r²SCAN on HSE06 geometries predicts that Ge on Si's site next to N on Si's site in diamond cubic Si (Fd-3m) (charge 0, spin 1/2, about C3v symmetry, nucleus: Si with 4 Si at 2.35 to 2.36 Å, 7.6 Å from the atom with the most spin, mean of 3 alike) (remark: sensitive to the k-mesh) has a local spin population from Voronoi analysis of 0.008 electrons.
PBEsol on HSE06 geometries predicts that Co at an interstitial site (Co$_{\mathrm{i}}$) in monoclinic hafnium(IV) oxide (P2$_{1}$/c) (charge +1, spin 1, about Ci symmetry, nucleus: Hf with 7 O at 2.08 to 2.26 Å and 1 Co at 2.48 Å, 2.48 Å from the atom with the most spin, mean of 2 alike) has a local spin population from Voronoi analysis of -0.023 electrons.